Simulation summary

Formula  Symmetry  Case  Method  Remark  Result
ZnCdTi4O10  Amm2  -  GFN1-xTB (tight binding)  -  maximum phonon frequency at Γ (simulation cell) 839.6 cm⁻¹
MnGa2  P4/mmm  -  GGA-PBEsol  -  atomic volume 15 Å³/atom
HfPb2SiO8  I-4m2  -  PET-OMat-S (machine-learned potential)  -  modulus of rigidity (Hill average) 29.61 GPa; aggregate Young's modulus Y (VRH) 82.78 GPa; C11 196.6 GPa; C12 78.20 GPa; C13 97.23 GPa; C33 312.2 GPa
zirconium diselenide  R-3m  -  r2SCAN+D3(BJ)  without LO-TO splitting  ω_max(Γ) 265 cm⁻¹
Ca2HFCl2  P-4m2  -  TPSS  -  ΔH_f -2.4 eV/atom
ordered Sc0.5Ga0.5N  Cm  +2% strain applied along the [010] axis  GGA-PBEsol  -  atomic volume 12 Å³/atom
Ti3Cd  P6_3/mmc  -  r²SCAN  -  mass per unit volume 5.978 g/cm3; mean nearest-neighbour distance 2.915 angstrom; lattice parameter along the a axis 5.841 angstrom; lattice constant c 4.814 angstrom; average distance from the Cd site to its 12 nearest neighbors 2.931 angstrom
CaZn2GaSi  I-4m2  on the lattice of CaZn2AlSi  r²SCAN  -  intrinsic resistivity at 300 K 13 μΩ·cm
K2BaTa2O7  I4/mmm  under 4 GPa  r²SCAN  -  minimum optical phonon frequency ω_min at the Γ point (imaginary modes negative) 72.50 cm⁻¹
Mg2Zn4S5Te  P3  -  r²SCAN  -  average high-frequency dielectric constant 5.187; static refractive index n(0) averaged over directions 2.277; refractive index difference n_e − n_o -0.008
Zr2VB4  Immm  ε_biax = -2.4% in the (001) plane  GGA-PBEsol  -  atomic volume 11 Å³/atom
InGa2AlSb4  P3m1  -  r²SCAN  -  minimum optical phonon frequency ω_min at the Γ point (imaginary modes negative) 32.79 cm⁻¹
LiKMoO4  I-4  -  BEEF-vdW  -  minimum optical phonon frequency ω_min at the Γ point (imaginary modes negative) 72.17 cm⁻¹
beta-cristobalite-type GeO2  I-42d  +1.2% uniaxial strain along [001]  r2SCAN-L  -  strain energy 0.117 meV per atom; stress along the uniaxial loading direction (positive for tension) 0.308 GPa
Ti3AuN  Pm-3m  -  PET-OMat-S (machine-learned potential)  -  atomic volume 14 Å³/atom
ordered Al0.75Ga0.25Te  Pm-3m  -  GGA-PBEsol  -  B_0 61 GPa
Al7P4As2Sb  R3m  -  PET-OMat-S (machine-learned potential)  -  atomic volume 23 Å³/atom
ordered Sn0.6Si0.3Ge0.1  R3m  +1% strain applied along the [11-20] axis  GGA-PBEsol  without LO-TO splitting  ω_max(Γ) 354 cm⁻¹
CoIr3Sb4Te4  R3  ε_biax = -2.4% in the (0001) plane  LDA  -  calculated E_g^dir 0.747 eV
Al2GaN3  P-3m1  -  LDA  -  electron effective mass 0.36 m_0
NbPt  Pmma  +0.8% strain applied along the [001] axis  r2SCAN+D3(BJ)  -  D(E) averaged from about 0.2 eV below to about 0.2 eV above E_F 0.814 states/eV per atom; average v_F 4.266 10⁵ m/s; strain energy 1.082 meV per atom; stress along the uniaxial loading direction (positive for tension) 2.658 GPa
Zr2Mg  I4/mmm  in the Zr2Cd lattice  GGA-PBEsol  doubtful  ρλ along the c-axis 20.20 10⁻¹⁶ Ω m²
Na2LiPO4  I-42m  -  GGA-PBEsol  -  ΔH_f -2.2 eV/atom
CaAgZnSi2  I-4m2  ε_biax = -1.5% in the (001) plane  PET-OMat-S (machine-learned potential)  without LO-TO splitting  ω_max(Γ) 442 cm⁻¹
SnGe2Si5  I-42m  -  AM05  -  calculated energy gap 0.4 eV
Ga3BP4  Amm2  -  SCAN  doubtful: it includes the strain energy of another functional's geometry  ΔH_f -0.3 eV/atom
SrLaZn2Ga2  P-3m1  -  GGA-PBEsol  -  B_0 50 GPa
BaSiP2O8  C2/m  uniaxial ε_[010] = -3%, ε_⊥ = 0  PET-OMAD-S+D3(BJ) (machine-learned potential)  -  strain energy 10.78 meV per atom; stress along the uniaxial loading direction (positive for tension) -9.701 GPa
NiPd3Ag  C2/c  -  HSE  -  total magnetic moment per atom 0.4 Bohr magnetons per atom
SrAg2Te2  P-3m1  -  PET-OMat-S (machine-learned potential)  -  minimum optical phonon frequency ω_min at the Γ point (imaginary modes negative) 30.94 cm⁻¹
ScGaAl2N4  Cm  -1% uniaxial strain along [001]  SevenNet-l3i5+D3(BJ) (machine-learned potential)  -  strain energy 0.732 meV per atom; stress along the uniaxial loading direction (positive for tension) -2.008 GPa
InGaP2  R3m  -  GGA-PBEsol  -  atomic volume 23 Å³/atom